Simulation summary

TASK on r²SCAN+rVV10 geometries predicts that a shorted thin-film capacitor of wurtzite-structured Al0.67Sc0.33N(0001) with Ti-terminated TiN(111) as top and bottom electrodes (8 cation planes thick, ordered alloy with zigzag chains of the rarer cation, rock-salt TiN strained to fit the film, abrupt single-domain model, with 2/3 N added for each outermost cation at its top interface) (remark: not checked against measurements; the electrode is strained by up to 5.6%; an electrode reconstructed; such voltages were far off in lab checks, mostly with the wrong sign) has a built-in potential difference at zero D field (electron SBH, top minus bottom) of 0.69 V. transition-state theory on optB88-vdW//r²SCAN+rVV10 gives MoCl5 adsorbed on a full inhibitor layer of CF3C2H4SH (bound by CF3C2H4SH + NH2* → C3H4SF3* + NH3; 3.4 per nm²), less one molecule per cell, on amorphous Si3N4 with 4.3×10¹⁴ cm⁻² NH2 and 4.3×10¹⁴ cm⁻² NH (1.16 nm² cell, gas at 10 Pa) (remark: not checked against measurements; one patch of a glass that a learned potential made; the reference layer relaxed to a lower form; the slab has a lower form; with estimated vibrations) a log10 θeq of the intact molecule at 400 °C, neglecting reactions of -5.6. HSE06 on r²SCAN geometries gives an O atom (bonded to 4 In at 2.14 to 2.28 Å) in glassy In2O3 (defect-free, quenched sample 1) (remark: such values missed their lab check; a learned potential made the glass) a C_Q(¹⁷O) of -1.71 MHz. DFT (r2SCAN) gives an O vacancy near the interface of monoclinic HfO2(001) on amorphous SiO2 (0.2 Å into the monoclinic HfO2 from interface 1, at a site bonded to 2 Hf + 1 Si, Fermi level at the VBM of monoclinic HfO2, against O2 molecules) (remark: one site in one model; a lower electronic state wasn't relaxed; not checked against measurements) a formation energy (q = -2) of 15.05 eV. r²SCAN+rVV10 predicts that a 4-atom In cluster on bare NiSi(010), in the setting Pnma, whose b is the shortest axis (lowest heaped or upright form) (remark: the thin slab distorts; the surface is metastable, as it has a lower form) has a shortest In-In distance in the cluster of 2.93 Å, a d_min(Ni_surf) of 2.52 Å, a cluster net charge from Bader analysis of 1.02 e, a cluster-projected net spin moment, Hirshfeld scheme of 0.0 μ_B and a cluster/support interaction energy with the isolated cluster kept at its adsorbed geometry (positive for attraction) of 7.48 eV. optB88-vdW//rev-vdW-DF2 predicts that the reaction MoHOCl3* → MoOCl3* + H* on Mo(110) (remark: the same calculation in rev-vdW-DF2 missed its lab check; only an estimate, as no saddle converged) has an activation barrier relative to the adsorbed reactant of 0.39 eV. rev-vdW-DF2 + harmonic transition-state theory gives C penetration into Pd(100) (1.6 C atoms/nm², from its most stable site up to 2.15 Å deep to that 2.15 to 4.3 Å deep) a log₁₀[k(200 °C)/s⁻¹] of -0.9, a log₁₀[k(300 °C)/s⁻¹] of 1.5 and a log₁₀[k(400 °C)/s⁻¹] of 3.2. ωB97X-D3(BJ) gives gaseous SiH3Ph⁺ (doublet, cation of: phenylsilane) a Si–H distance (center to ligand) of 1.476 Å, a Si–C distance (center to ligand) of 1.905 Å, a smallest angle between Si–C and Si–H bonds at the same Si atom of 105 degrees, a maximum bond angle θ(C-Si-H) of 108 degrees, a H-Si-H bond angle (min.) of 111 degrees and a largest ∠H–Si–H of 114 degrees. hybrid DFT (HSE06) gives interstitial silicon in sellaite (MgF2) a dNN(Si–F) at q = +4 of 1.67 Å, a dNN(Si–F) at q = +2 of 1.68 Å, a dNN(Si–F) at q = +1 of 1.81 Å, a dNN(Si–F) at q = 0 of 1.92 Å, a dNN(Si–F) at q = -2 of 2.11 Å and a dNN(Si–Mg) at q = -3 of 2.50 Å. PBEsol on HSE06 geometries gives a missing zirconium atom in zircon (ZrSiO4) (charge +1, spin 1/2, about C1 symmetry, nucleus: Si with 4 O at 1.62 to 1.63 Å, 3.47 Å from the atom with the most spin) (remark: the state is in doubt) a spin density integrated over the atom's Voronoi cell of 0.000 electrons. r²SCAN+rVV10+SOC predicts that Ag_Pd in free-standing monolayer penta-PdSe2 (remark: such values missed their lab check) has an ε(+/0) − Ev of 0.16 eV, a donor ionization energy (+/0) of 1.45 eV, a vacuum-referenced (+1/0) charge transition level of -5.45 eV, an acceptor ionization energy (0/-) of 1.47 eV, an Ec − ε(0/-) of 0.13 eV and a vacuum-referenced (0/-1) charge transition level of -4.13 eV. rev-vdW-DF2 predicts that SiCl overlayer on Ni(111) (0.85 nm² cell) has a work function of the adsorbate-covered surface at 1.2 per nm² of 5.27 eV, an average Bader charge per adsorbate at a coverage of 1.2 nm⁻² of 0.50 e, a work function of the adsorbate-covered surface at 3.5 per nm² of 5.13 eV, an average Bader charge per adsorbate at a coverage of 3.5 nm⁻² of 0.52 e, a work function of the adsorbate-covered surface at 4.7 per nm² of 5.15 eV and an average Bader charge per adsorbate at a coverage of 4.7 nm⁻² of 0.49 e. transition-state theory on r²SCAN+rVV10 predicts that the reaction Ga-O + H2O → Ga-OH + H-O of one molecule with one Ga-O bond in amorphous Ga2O3 (at one 1.79 Å bond picked for a low product, with the attacked Ga bonded to 4 O, and the leaving O to 2 Ga at an angle of 103° to the bond) (remark: not checked against measurements; a learned potential made the glass; other bonds change too; the search is unsure in glasses with a metal; includes the molecule's move from another atom, where it may react more easily; the attacked bond doesn't fully break; no tunnelling or back reaction) has a log10 of the reaction rate constant k in s⁻¹ at 400 °C, starting from the molecular precursor state beside the bond of 9.7 and a log10 of the reaction rate constant k in s⁻¹ at 900 °C, starting from the molecular precursor state beside the bond of 11.7. PBE0-D3(BJ) on r²SCAN+rVV10 geometries gives the reaction Si-O + H2O → Si-OH + H-O of one molecule with one Si-O bond in Si4O5N2 with an amorphous structure (at one 1.62 Å bond picked as typical, with the attacked Si bonded to 3 O and 1 N, and the leaving O to 2 Si at an angle of 124° to the bond) (remark: the same calculation in r2SCAN+rVV10 missed its lab check on reaction energies; a learned potential made the glass; the attacked bond doesn't fully break) a ΔrE relative to the infinitely separated molecule and glass, negative if exoergic of 1.24 eV. rev-vdW-DF2//r²SCAN+rVV10 gives the etch step *RuCl + *Cl → RuCl2(g) (the Ru is an adatom, and takes Cl from the terrace) on Ru(0001) with 4.0 Cl per nm² on its terrace (1.01 nm² cell) (remark: not checked against measurements; the open-shell product is less sure) a ΔEr for forming the separated products of 5.10 eV and a desorption energy of the gas-phase product from its most stable adsorbed configuration found of 5.25 eV. LAK + Boltzmann transport with a constant relaxation time gives Ti2P (titanium phosphide) (space group P-62m) (r2SCAN structure) (remark: the same calculation in r2SCAN missed its lab check on Hall coefficients for a constant mean free path) a normal Hall coefficient at 295 K (low field along a, negative for n-type conduction) of -0.305 ×10⁻¹⁰ m³/C, an ordinary Hall coefficient R0 in the low-field limit (T = 295 K, H ∥ c, negative for electrons) of -2.20 ×10⁻¹⁰ m³/C and an ordinary Hall coefficient R0 in the weak-field limit at 295 K, averaged over directions (negative for electron-like carriers) of -0.936 ×10⁻¹⁰ m³/C. HSE06 on r²SCAN geometries gives a Zn atom (bonded to 4 O; 3.99 Å from the defect) at an O vacancy holding one H (charge +1; as H on metal; the missing O was bonded to 3 Ga; nearest metals Ga at 1.7 Å, Ga at 1.9 Å, Ga at 2.0 Å, Zn at 3.5 Å and Zn at 3.5 Å) in amorphous indium gallium zinc oxide with an atomic ratio of In:Ga:Zn = 1:3:2 (remark: such values missed their lab check; a learned potential made the glass) a ⁶⁷Zn quadrupole coupling C_Q (eQV_zz/h) of -14.7 MHz. rev-vdW-DF2//r²SCAN+rVV10 gives the reaction ZnCl* + F* + HCl(g) → ZnCl2* + HF(g) at a top Zn atom (originally bonded to 4 F and 1 O) on fluorinated wurtzite ZnO(10-10), with 11.9 F per nm² (1.34 nm² cell) (remark: not checked against measurements; a state may be metastable; the surface is metastable, as it has a lower form) a reaction energy of the ligand's uptake of -0.43 eV. PBE0-D3(BJ)//ωB97X-D3(BJ) gives the gas-phase ion-pair formation e⁻ + ZnEt(OH) → Zn(OH)⁻ + C2H5⁺ + e⁻ (remark: not checked against measurements) a 0 K thermochemical threshold energy of 9.54 eV. LAK on r²SCAN geometries predicts that a Zn atom (bonded to 4 O at 1.91 to 2.06 Å) in low-density amorphous InGaZnO4 (5.53 g/cm³) (defect-free, quenched sample 4) (remark: such values missed their lab check; a learned potential made the glass) has a ⁶⁷Zn quadrupole coupling C_Q (eQV_zz/h) of -9.3 MHz. r²SCAN+rVV10 predicts that Pca21-phase ZrO2 doped with 6.25% Y and 3.12% Ti (cation-site basis) and containing 1.56% compensating O vacancies (O-site basis) (stress-free, one quasi-random Zr29Y2TiO63 cell) has an average low-frequency dielectric constant at constant strain of 26.7, an ε11^S (static, a = long axis) of 21.8, a constant-strain static dielectric constant, b-axis component of 27.0 and a static dielectric tensor component ε33 at fixed strain, with 3 along the polar axis c of 31.3. hybrid DFT (HSE06) gives yttrium incorporated on the hafnium sublattice in monoclinic HfO2 (space group P2_1/c) (charge +1, spin 1, about C1 symmetry, nucleus: O with 3 Hf at 2.05 to 2.16 Å, 2.67 Å from the atom with the most spin) (remark: a lower, rearranged state exists) an isotropic ¹⁷O HFCC of -4.54 MHz, a ¹⁷O dipolar hyperfine coupling T (A∥ = a_iso + 2T) of -4.46 MHz, an eQV_zz/h at the ¹⁷O nucleus of 0.90 MHz, a ηQ of 0.63, a spin density integrated over the atom's Voronoi cell of 0.056 electrons and a l = 0 projected spin population in the atom's PAW sphere of 0.002 electrons. r²SCAN-D4/SMD//B3LYP-D4 with no outer waters predicts that [GaF(H2O)5]²⁺ + F⁻ = [GaF2(H2O)4]⁺ + H2O in aqueous solution (remark: the same calculation in ωB97M-V/SMD missed its lab check; the method's mean absolute error on like measurements is 8.8 log units) has a log K for binding at 25 °C of 24.0. transition-state theory on optB88-vdW//r²SCAN+rVV10 (no better than guessing on published processes) gives the initial uptake of (benzene)(1,3-cyclohexadiene)ruthenium after the inhibitor bis(dimethylamino)dimethylsilane (100 Pa; a layer with a one-molecule gap in each cell wherever it stays) on bare Ru(0001) versus amorphous SiO2 with 4.1 OH per nm² (precursor at 10 Pa) (remark: r2SCAN+rVV10 missed its lab check on sticking probabilities; first steps on ideal surfaces, not a film's selectivity; one patch of a glass that a learned potential made; the slab has a lower form; this approach missed its lab check on selectivity; uptake on Ru(0001) may be too high; uptake on SiO2 is rough) an orders of magnitude by which uptake on Ru(0001) is faster than on SiO2 at 150 °C of 16.0 and an orders of magnitude by which uptake on Ru(0001) is faster than on SiO2 at 250 °C of 14.7.